DFT results

| crystal | case | method | shortest Sn-Rh contact [Å] | Bader charge of the Sn solute [e] | extra boundary-normal displacement of the grains compared with the clean boundary (positive = expansion) [Å] |
|---|---|---|---|---|---|
| Sn at the Σ9 symmetric tilt GB in fcc Rh with boundary plane (221) and tilt axis [1-10] | substituting for Rh, 1.15 solute atoms per nm² | r2SCAN | 2.67 | 0.84 | 0.05 |